[r2SCAN on HSE06 geometries] zinc-blende SiGe (F-43m), Y on Si's site, an ordered alloy, charge 0, spin 1/2, about Cs symmetry, nucleus: Ge with 4 Si at 2.40 to 2.42 Å, 3.24 Å from the atom with the most spin (remark: sensitive to the k-mesh; rough, as it's sensitive to the k-mesh; the isotropic part lacks core polarization): isotropic ⁷³Ge hyperfine coupling a = -11.1 MHz, axial ⁷³Ge hyperfine coupling b (A∥ = a + 2b) = -0.95 MHz
[hybrid DFT (HSE06)] monoclinic hafnia (P2_1/c), Ba_Hf-Sr_Hf pair, global-minimum configuration found for each charge state (remark: not checked against measurements): change in formation energy at a hydrostatic volume change of -1.5% (charge -2, Fermi level at the valence band top) = 575 meV, change in formation energy at a hydrostatic volume change of +1.5% (charge -2, Fermi level at the valence band top) = -559 meV, change in formation energy at -2% biaxial strain in the (001) plane (charge -2, Fermi level at the valence band top) = 1180 meV, change in formation energy at +2% biaxial strain in the (001) plane (charge -2, Fermi level at the valence band top) = -1207 meV, change in formation energy at -1% strain under uniaxial stress along [100] (charge -2, Fermi level at the valence band top) = 294 meV, change in formation energy at +1% strain under uniaxial stress along [100] (charge -2, Fermi level at the valence band top) = -314 meV
[DFT (r2SCAN)] amorphous In-Zn oxide (In:Zn = 1:2), O atom (bonded to 1 In and 3 Zn; 2.96 Å from the defect) at an O vacancy holding one H (charge -1; as H on metal; the missing O was bonded to 2 In and 2 Zn; nearest metals In at 1.9 Å, Zn at 2.1 Å, Zn at 2.1 Å, In at 2.2 Å and Zn at 3.5 Å) (remark: such values missed their lab check; a learned potential made the glass; it may ionize in a larger cell; metals trap two of the electrons, and in HSE06 such forms are almost never as stable as charge +1): quadrupole coupling C_Q of ¹⁷O = 1.31 MHz, field-gradient asymmetry η = 0.57
[B2GP-PLYP-D3(BJ)//ωB97X-D3(BJ)] the gas-phase dissociative electron attachment e⁻ + SbCl3(NHMe2) → SbCl2(NHMe2)⁻ + Cl (remark: not checked against measurements): thermochemical threshold energy at 0 K = 1.62 eV
[PBEsol ΔSCF on r2SCAN+rVV10 geometries] Si(100)-(2×1) with one NH2 and one H coadsorbed on each dimer in a non-alternating arrangement along the row, Ga atom (bonded to 3 C, and to N of the surface) of intact adsorbed GaEt3, at a coverage of 0.85/nm² (remark: its lab check passed, but had no case like this; its calibration, in a metal, may not carry over): core-level Ga 2p3/2 binding energy (from the vacuum level of the adsorbate-free surface, calibrated to one measured line) = 1119.87 eV
[LAK on r2SCAN geometries] Ga2O3 in the amorphous state, Ga atom (bonded to 4 O at 1.84 to 1.90 Å) (the higher in coupling of 2 such), melt-quench model no. 7, without defects (remark: such values missed their lab check; a learned potential made the glass): quadrupole coupling C_Q of ⁷¹Ga = 13.6 MHz
[HSE06 on r2SCAN geometries] amorphous indium gallium oxide with an atomic In:Ga ratio of 1:1, In atom (neighbours O at 2.09, 2.10, 2.14, 2.21 and 2.30 Å; nearest metal Ga at 3.13 Å; 2.06 Å from the defect) at an O vacancy (charge +1; the missing O was bonded to 1 In and 2 Ga; nearest metals Ga at 1.6 Å, In at 2.1 Å, Ga at 2.8 Å, In at 3.4 Å and Ga at 3.5 Å) (remark: not checked against measurements; a learned potential made the glass; this method's Ga and In couplings were 30 to 70% too small in two measured radicals; the isotropic part lacks core polarization): isotropic ¹¹⁵In hyperfine coupling = 929 MHz, principal ¹¹⁵In hyperfine value (smallest in size) = 885 MHz, principal ¹¹⁵In hyperfine value (middle in size) = 890 MHz, principal ¹¹⁵In hyperfine value (largest in size) = 1013 MHz
[PBEsol on r2SCAN geometries] titanium monocarbide (Fm-3m), Ca diffusing by the vacancy mechanism, on the Ti sublattice, in a pair with one Ti vacancy (remark: not checked against measurements; an upper bound; a lower path may be missing; activation energies built on it missed their lab check): migration barrier (in all three dimensions) = 4.46 eV, top of the highest hop in which the guest moves (above the lowest guest-vacancy pair) = 4.35 eV
[harmonic transition-state theory on RPBE//rev-vdW-DF2] surface reaction SiH2I2* → SiHI2* + H* on silicon-terminated tetragonal MoSi2(112) precovered with 9.7 CO/nm², slab cell with a surface area of 1.24 nm² (remark: the surface itself rearranges; the layer rearranges into a lower form than its reference; an adsorbed state may be short-lived; the layer has a lower arrangement that the search missed; counts from the reactant's rearranged layer; the top may be too high, as its layer is in a higher form than the reactant's; may include a further rebuilding of the surface; the reactant is unbound in this method, so this means little): log10 of the forward rate constant in s⁻¹ (200 °C) = -34.2, log10 of the forward rate constant in s⁻¹ (300 °C) = -25.9, log10 of the forward rate constant in s⁻¹ (400 °C) = -20.1
[DD-r2SCAN] IGZO (P2/m), N_O-H_i pair, cation-ordered model, O sublattice site surrounded by 2 Ga + 2 Zn at 2.03 Å on average, spin moment 1 μB at charge +3 and 0 μB at charge +2, higher-energy local minimum at charge +2 (remark: one charge is never the lowest (negative U); the pair isn't bound at some charges; such values missed their lab check): vertical emission energy if radiative (electron capture at charge +3) = 0.92 eV, vertical photoionization energy (electron release from charge +2) = 3.94 eV, vertical emission energy if radiative (hole capture at charge +2) = 0.14 eV, vertical photoionization energy (hole release from charge +3) = 3.17 eV
[rev-vdW-DF2 on r2SCAN+rVV10 geometries] amorphous SiC:H with a hydrogen content of 42 at.% (simulation cell Si40C44H60), reaction Si-C + HCl → Si-Cl + H-C of one molecule with one Si-C bond, one reaction site selected for a low transition state, bond length 1.9 Å, 4 C on the attacked Si, 4 Si on the leaving C, angles to that bond at C of 84°, 104° and 136° (remark: the same calculation in r2SCAN+rVV10 missed its lab check on reaction energies; the glass is a bond-switching model): reaction energy (from the free gas and the empty glass, negative if favourable) = 0.06 eV
[r2SCAN on r2SCAN+rVV10 geometries] WO3 in the amorphous state, reaction W-O + HBr → W-Br + H-O of one molecule with one W-O bond, minimum encountered when sampling such bonds (remark: the same calculation in r2SCAN+rVV10 missed its lab check on reaction energies; a learned potential made the glass; its cells are open ones, with large voids; the search is unsure in glasses with a metal): reaction energy (from the free gas and the empty glass, negative if favourable) = -1.04 eV
[LAK on r2SCAN geometries] amorphous Ga-Zn oxide (Ga:Zn = 1:2), Zn atom (bonded to 4 O; 2.98 Å from the defect) at interstitial H (charge -1; as H on metal; nearest metals Ga at 1.6 Å, Ga at 2.4 Å, Zn at 3.0 Å, Zn at 3.2 Å and Zn at 3.3 Å) (remark: such values missed their lab check; a learned potential made the glass; usually not the lowest form at this charge; includes a lasting rearrangement of the glass): quadrupole coupling C_Q of ⁶⁷Zn = 16.0 MHz
[r2SCAN on r2SCAN+rVV10 geometries] (0001)-oriented wurtzite-phase ZnO, surface-hydroxylated to 5.6 bridging OH groups/nm², surface Zn atom (bonded to 3 O, and to Cl of the adsorbate; 1.5 Å below the adsorbate-free surface's top heavy atom) beside intact adsorbed SiH2Cl2, at a coverage of 0.92/nm² (remark: the slab has an unscreened polarization field; at best metastable, as a reacted form is lower; a bond of the surface opens): Bader charge of Zn (ground state) = 1.24 e, Bader charge of Zn (with the core hole, counting its charge) = 1.82 e
[rev-vdW-DF2] PtF2 adsorbed on Pt(111) (remark: this method missed its lab check on binding energies): harmonic free energy of adsorption at 10 Pa (200 °C) = -1.51 eV, harmonic free energy of adsorption at 10 Pa (300 °C) = -1.25 eV, harmonic free energy of adsorption at 10 Pa (400 °C) = -1.00 eV
[LAK on r2SCAN geometries] In-Ga-Zn oxide (amorphous, 2:3:1 metal atomic ratio), In atom (bonded to 5 O; 2.53 Å from the defect) at an O vacancy (charge +2; the missing O was bonded to 2 Ga and 1 Zn; nearest metals Zn at 2.2 Å, In at 2.5 Å, Ga at 2.7 Å, Ga at 3.0 Å and Zn at 3.2 Å) (remark: such values missed their lab check, which had only other elements; a learned potential made the glass; the sign means little, as η is near 1): quadrupole coupling C_Q of ¹¹⁵In = -256 MHz